| Compound | Symmetry | System | Functional | Remark | Result |
|---|---|---|---|---|---|
| trirutile cobalt tantalate | - | - | r2SCAN+U | - | wavenumber shift per unit pressure of the highest-lying mode 4.4 cm-1/GPa; −∂ln ν/∂ln V for the topmost phonon mode 1.01; γ_min for phonon modes with ω ≥ 50 cm-1 -5.8; K 206 GPa |
| SrBa2B2S6 | C2/m | - | r2SCAN and r2SCAN+rVV10 | - | static k value 12.0 |
| Zr3AlC2 MAX phase | P63/mmc | - | r2SCAN + SOC | The undoped crystal's own electrons and holes change the coefficient by 10 μV/K or more up to 10²¹ per cm³ at 300 K, up to 10²¹ at 600 K and up to 10²¹ at 900 K, and the second set's often at heavier doping and lower temperature too. Those values hang on the overlap, and on giving electrons and holes the same relaxation time. r2SCAN can close a real gap. HSE06 gives these bands no gap | undoped conductivity σ along lattice vector a divided by scattering time τ at room temperature 330 ×10¹⁸ per Ω m s; undoped conductivity σ along lattice vector a divided by scattering time τ at 600 K 330 ×10¹⁸ per Ω m s; undoped conductivity σ along lattice vector a divided by scattering time τ at 900 K 330 ×10¹⁸ per Ω m s |
| PrOI | P4/nmm | at 600 K | r2SCAN+rVV10 | - | cubic-to-harmonic force ratio in percent at classical thermal displacements 22; % of heat-carrying phonon scattering from 4ph processes 17; wave-like tunneling share of κL in percent 3 |
| parkerite-type Bi2Pd3Se2 | - | - | r2SCAN + SOC | The undoped crystal's own electrons and holes change the coefficient by 10 μV/K or more up to 10²¹ per cm³ at 300 K, up to 10²¹ at 600 K and up to 10²¹ at 900 K, and the second set's often at heavier doping and lower temperature too. Those values, of which some even have their sign reversed, hang on the overlap, and on giving electrons and holes the same relaxation time. r2SCAN can close a real gap. HSE06 gives these bands no gap | Seebeck coefficient along the maximum-conductivity direction at zero doping and T = 300 K -7 μV K⁻¹; Seebeck coefficient along the maximum-conductivity direction at zero doping and T = 600 K -13 μV K⁻¹; Seebeck coefficient along the maximum-conductivity direction at zero doping and T = 900 K -17 μV K⁻¹; 300 K undoped thermopower along the axis of second-highest σ -7 μV K⁻¹; 600 K undoped thermopower along the axis of second-highest σ -13 μV K⁻¹; 900 K undoped thermopower along the axis of second-highest σ -17 μV K⁻¹ |
| ordered PtSe0.25S0.75 | P-4m2 | electrons as charge carriers | r2SCAN + SOC | The undoped crystal's own electrons and holes change the coefficient by 10 μV/K or more up to 10¹⁸ per cm³ at 600 K and up to 10¹⁹ at 900 K, and the second set's often at heavier doping and lower temperature too. Those values hang on the gap, and on giving electrons and holes the same relaxation time. r2SCAN usually makes a gap too narrow. HSE06 gives these bands a gap of 1.44 eV | Seebeck coefficient α for a doping density of 1e+18/cm³ at 900 K -18 μV K⁻¹; Seebeck coefficient α for a doping density of 1e+19/cm³ at 900 K -233 μV K⁻¹; Seebeck coefficient α for a doping density of 1e+20/cm³ at 900 K -283 μV K⁻¹; Seebeck coefficient α for a doping density of 1e+21/cm³ at 900 K -128 μV K⁻¹ |
| PbFCl-type barium hydride bromide | - | 300 K | r2SCAN+rVV10 | - | κph 3.5 W/(m K); monoisotopic lattice thermal conductivity 3.6 W/(m K); lattice thermal conductivity of a polycrystal with 100 nm grains 2.8 W/(m K); lattice component of thermal diffusivity 2.8 mm²/s; volumetric heat capacity at constant volume 1.28 MJ/(m³ K); heat-capacity-weighted mean anharmonic linewidth relative to frequency (%) 2.1 |
| InSc4S2 | Cmcm | - | DFT-r2SCAN | - | Eliashberg coupling constant λ 0.37; relative contribution of the three lowest phonon branches to λ 19 %; SC transition temperature (Tc) 0.17 K; anisotropic Tc 0.19 K; superconducting transition temperature from the McMillan formula 0.20 K; Allen-Dynes superconducting critical temperature 0.20 K |
| cubic silicon diarsenide | - | - | HSE06 + SOC | - | undoped thermopower S at room temperature with relaxation time inversely proportional to the DOS 5 μV K⁻¹; undoped thermopower S at 600 K with relaxation time inversely proportional to the DOS 3 μV K⁻¹; undoped thermopower S at 900 K with relaxation time inversely proportional to the DOS -5 μV K⁻¹ |
| KCdCl3 | Pnma | holes | r2SCAN + SOC | - | maximum power factor divided by relaxation time at room temperature 17 ×10¹⁰ W/(m K² s); maximum power factor divided by relaxation time at 600 K 23 ×10¹⁰ W/(m K² s); maximum power factor divided by relaxation time at 900 K 24 ×10¹⁰ W/(m K² s) |
| Ga5O7(OH) | P63mc | - | DFT-r2SCAN | - | rms atomic displacement of gallium per Cartesian direction at 0 K 0.036 angstrom; rms atomic displacement of oxygen per Cartesian direction at 0 K 0.051 angstrom; rms atomic displacement of hydrogen per Cartesian direction at 0 K 0.144 angstrom |
| Sc4Se5S | C2/m | at 300 K | DFT-r2SCAN | - | κph 3.5 W/(m K); monoisotopic lattice thermal conductivity 3.6 W/(m K); lattice thermal conductivity of a polycrystal with 100 nm grains 2.4 W/(m K); lattice component of thermal diffusivity 2.1 mm²/s; volumetric heat capacity at constant volume 1.64 MJ/(m³ K); heat-capacity-weighted mean anharmonic linewidth relative to frequency (%) 1.9 |